Simulation summary

Crystal & Theory & Remark & Electronic dielectric constant & Static dielectric constant \\
\hline
amorphous lanthanum tantalum aluminum hafnium oxide (La$_{0.53}$Ta$_{0.27}$Al$_{0.15}$Hf$_{0.05}$O$_{1.795}$) & r²SCAN+rVV10 & a learned potential made the glass & 3.97 & 21.0 \\
a-Ge-Sb-Se-Te (26 at.% Sb, 20 at.% Se and 14 at.% Te, balance Ge) & r²SCAN+rVV10 & a learned potential made the glass & 18.6 & 28.7 \\
a-La$_{23.6}$Hf$_{16.4}$O$_{43.1}$N$_{16.8}$ & r²SCAN+rVV10 & a learned potential made the glass & 5.10 & 27.4 \\
amorphous Si29Ag8S63 & r²SCAN+rVV10 & a learned potential made the glass & 4.86 & 7.35 \\
amorphous hafnium zirconium aluminum oxide (Hf$_{0.49}$Zr$_{0.29}$Al$_{0.22}$O$_{1.89}$) & r²SCAN+rVV10 & a learned potential made the glass & 4.18 & 18.9 \\
a-Si$_{28.5}$Ca$_{6.7}$Y$_{4.4}$O$_{40.5}$N$_{19.9}$ & r²SCAN+rVV10 & a learned potential made the glass & 3.01 & 8.18 \\
amorphous As6Se94 & r²SCAN+rVV10 & a learned potential made the glass & 7.73 & 9.90 \\
amorphous zirconium bismuth titanium oxide (Zr$_{0.5}$Bi$_{0.28}$Ti$_{0.22}$O$_{1.86}$) & r²SCAN+rVV10 & a learned potential made the glass & 5.05 & 26.2 \\
amorphous silicon niobium germanium oxide (Si$_{0.42}$Nb$_{0.32}$Ge$_{0.26}$O$_{2.16}$) & r²SCAN+rVV10 & a learned potential made the glass; the cells have voids & 2.86 & 7.63 \\
amorphous hafnium aluminum magnesium oxide (Hf$_{0.57}$Al$_{0.23}$Mg$_{0.2}$O$_{1.685}$) & r²SCAN+rVV10 & a learned potential made the glass & 3.79 & 16.0 \\
amorphous 29.9Ta$_{2}$O$_{5}$–49.4TiO$_{2}$–20.8GeO$_{2}$ (mol%) & r²SCAN+rVV10 & a learned potential made the glass & 4.38 & 18.7 \\
a-(Hf$_{0.55}$Si$_{0.45}$)O$_{2}$ & r²SCAN+rVV10 & a learned potential made the glass & 3.21 & 9.96 \\
amorphous silicon calcium zinc zirconium oxide (Si$_{0.63}$Ca$_{0.14}$Zn$_{0.12}$Zr$_{0.11}$O$_{1.74}$) & r²SCAN+rVV10 & a learned potential made the glass & 2.64 & 7.15 \\
a-Nb-Te-O (cation ratio Nb:Te = 11:89) & r²SCAN+rVV10 & a learned potential made the glass & 4.67 & 25.6 \\
amorphous silicon aluminum boron oxide (Si$_{0.71}$Al$_{0.23}$B$_{0.06}$O$_{1.855}$) & r²SCAN+rVV10 & a learned potential made the glass & 2.24 & 4.46 \\
a-Al-Hf-O (cation ratio Al:Hf = 82:18) & r²SCAN+rVV10 & a learned potential made the glass & 3.12 & 10.6 \\